ωB97X-D3(BJ) run on the reactant complex of the gas-phase protolysis Al(CH3CH(CH3)O)(CH3)2 + CH3SH → Al(CH3CH(CH3)O)(CH3S)(CH3) + CH4, singlet finished: H–C distance (bond formed in the reaction) = 3.34 Å, Mayer bond order (MBO) of the H–C bond created during the reaction = 0.00
ωB97X-D3(BJ) run on B(CH3)3 + N2H4 → B(CH3)2(NHNH2) + CH4 protolysis transition state in the gas phase, singlet-state reaction finished: H-C distance (forming bond) = 1.37 Å, Mayer bond order of the forming H-C bond = 0.44
ωB97X-D3(BJ) run on transition state of the gas-phase protolysis Ti(CH3)2Cp2 + HI → Ti(CH3)2CpI + CpH, elementary reaction 1 of 2 in the spin-singlet route finished: H–C distance (bond formed in the reaction) = 1.26 Å, Mayer bond order (MBO) of the H–C bond created during the reaction = 0.52